Calculated properties

formula & symmetry & case & method & remark & result \\
\hline
pristine Ru(0001) & - & C atom (bonded to 2 H, O and C; one of 4 alike) of intact adsorbed Hf(OEt)4, coverage 0.63 per nm² & r2SCAN ΔSCF on r2SCAN+rVV10 geometries & its lab check passed, but had no case like this & C 1s core-level binding energy (CLBE, Fermi-level reference, aligned to one measured peak) 285.83 eV \\
hafnium metal & P6$_{3}$/mmc & Os diffusing by the vacancy mechanism, on Hf's site, paired with a vacancy of Hf & PBEsol on r2SCAN geometries & not checked against measurements & migration energy in the (001) plane 1.04 eV; upper bound on the barrier to 3D long-range migration, E$_{m}$ 1.16 eV; maximum saddle-point energy of the dopant-moving jumps, with the lowest dopant–vacancy pair as zero 1.04 eV; binding energy of the solute–vacancy pair (positive values mean binding) 0.20 eV \\